DFT results

DFT-PBE run on tetragonal Li₂ClBr (P4/mmm), lead on the lithium site (next to 2 Br and 4 Cl), 1 of 16 replaced finished: substitution energy = 3.70 eV
PET-MAD-S 1.6 (machine-learned potential) run on trigonal TaHf₂Se₆ (P3̄m1), antimony on the selenium site (site 2 of 3), 1 of 24 replaced (remark: doubtful: it includes the strain energy of another functional's geometry) finished: substitution energy = 1.70 eV
MACE-MPA-0+D3(BJ) (machine-learned potential) run on Rb2BrI (P4/mmm), S substituting for I, 1 in 8 finished: substitution energy = 1.99 eV
r2SCAN+D3(BJ)-ATM run on double perovskite MoZnSr₂O₆ (I4/m), tungsten on the molybdenum site, 1 of 4 replaced finished: substitution energy = -1.18 eV